First-principles data

According to DFT-HSE06, CaF2-type nickel disilicide has a density of states within about 0.4 eV of the Fermi energy of 0.231 states/eV per atom.
At the r2SCAN+rVV10+SOC level, a Ca_Mg center in Ag2MgZn (Fm-3m, cubic) (on 1 of 8 sublattice sites) shows a density of states within about 0.4 eV of the Fermi energy of 0.265 states/eV per atom.
According to OFR2, La4AgZn2Al (C2/m) has a density of states within about 0.4 eV of the Fermi energy of 0.953 states/eV per atom.
At the rev-vdW-DF2 level, InMg2Nb (P4/mmm, tetragonal) shows a density of states within about 0.4 eV of the Fermi energy of 0.383 states/eV per atom.
At the DFT-PBEsol level, a B_C center (site 4 of 4) in C7Hf2Ta5 (R-3m, rhombohedral) (14.3% B doping) shows a density of states within about 0.4 eV of the Fermi energy of 0.283 states/eV per atom.
According to PBEsol+D3(BJ), a Ga_Sb center in Au2Sb (P63/mmc, hexagonal) (on 1 of 8 sublattice sites) has a density of states within about 0.4 eV of the Fermi energy of 0.372 states/eV per atom.
At the OFR2 level, a Zn_Al center in AlCaCu (P31m, trigonal) (on 1 of 9 sublattice sites) shows a density of states within about 0.4 eV of the Fermi energy of 0.541 states/eV per atom.
According to r2SCAN+SOC, a neutral Ag_Au center (site 3 of 4) in Ag2Au9Sn (P4/mmm, tetragonal) (24-atom simulation cell) has a density of states within about 0.4 eV of the Fermi energy of 0.331 states/eV per atom.
At the DFT-PBEsol level, Ge3Si5Ti4 (Cm, monoclinic) (remark: doubtful: the average over energy may be far from the value at the Fermi level itself, and can even change the other way) shows a density of states within about 0.4 eV of the Fermi energy of 0.307 states/eV per atom.
At the DFT-r2SCAN level, a neutral O interstitial in Sr2PbGe2 (Cmmm) (30-atom cell) shows a density of states within about 0.4 eV of the Fermi energy of 0.343 states/eV per atom.
According to DFT-PBEsol, a neutral Ca_i center in CaIn9Sc2 (P4/mmm, tetragonal) (24-atom simulation cell) has a density of states within about 0.4 eV of the Fermi energy of 0.461 states/eV per atom.
According to r2SCAN+SOC, a neutral V_Sn center (5-fold site) in Au2CuSn4 (C2/m, monoclinic) (28-atom simulation cell) has a density of states within about 0.4 eV of the Fermi energy of 0.386 states/eV per atom.
At the BLYP level, a W_Mo center (site 3 of 3) in GeMo5Nb6 (C2/m, monoclinic) (on 1 of 10 sublattice sites) shows a density of states within about 0.4 eV of the Fermi energy of 0.648 states/eV per atom.
According to revTPSS, AlPPt5 (P4/mmm, tetragonal) has a density of states within about 0.4 eV of the Fermi energy of 0.202 states/eV per atom.
According to DFT-r2SCAN, a neutral Mg_Fe center in FeMgPtRh (F-43m, cubic) (32-atom simulation cell) has a density of states within about 0.4 eV of the Fermi energy of 0.562 states/eV per atom, a spin polarization near the Fermi level of -56.23 %, a total spin moment per cell of 31.08 Bohr magnetons and a max. atomic spin moment ms of 3.528 Bohr magnetons.
At the r2SCAN+SOC level, a Ga_Au center in Au2CaIn (Fm-3m, cubic) (on 1 of 16 sublattice sites) shows a density of states within about 0.4 eV of the Fermi energy of 0.362 states/eV per atom.
At the DFT-PBEsol level, CrMo2W6 (Immm, orthorhombic) shows a density of states within about 0.4 eV of the Fermi energy of 0.569 states/eV per atom and a ΔH_mix relative to Mo8Cr (I4/mmm) and W8Cr (I4/mmm) of -4.749 meV per atom.
According to TASK, Pd2Si (palladium silicide) (P4/nmm, tetragonal) has a density of states within about 0.4 eV of the Fermi energy of 0.150 states/eV per atom.
At the DFT-r2SCAN level, a Zn_Fe center (site 2 of 4) in Fe8TiY3 (Cm, monoclinic) (on 1 of 24 sublattice sites) (remark: doubtful) shows a density of states within about 0.4 eV of the Fermi energy of 0.627 states/eV per atom, a spin polarization near the Fermi level of -45.48 %, a total spin moment per cell of 40.57 Bohr magnetons and a max. atomic spin moment ms of 2.653 Bohr magnetons.
According to DFT-r2SCAN, a neutral vanadium antisite on the Ge site in CrGeMnV (F-43m, cubic) (32-atom simulation cell) (remark: doubtful) has a density of states within about 0.4 eV of the Fermi energy of 0.487 states/eV per atom, a spin polarization near the Fermi level of -77.62 %, a total spin moment per cell of 15 Bohr magnetons and a max. atomic spin moment ms of 1.962 Bohr magnetons.
At the optPBE-vdW level, CdHg3MgO5 (Cm, monoclinic) shows a density of states within about 0.4 eV of the Fermi energy of 0.154 states/eV per atom.
According to vdW-DF-C09, Ge3Sn (I-42d, tetragonal) has a density of states within about 0.4 eV of the Fermi energy of 0.051 states/eV per atom.
According to DFT-r2SCAN, NbTa3W4 (I4mm, tetragonal) has a density of states within about 0.4 eV of the Fermi energy of 0.690 states/eV per atom and a ΔH_mix relative to NbW (P4/nmm) and TaW (P4/nmm) of 0.348 meV per atom.
According to optB86b-vdW, Ga substituting for In (next to 2 In, 6 La and 4 Rh) in La2Rh2In3 (C2/m) (16.7% Ga) has a density of states within about 0.4 eV of the Fermi energy of 0.650 states/eV per atom.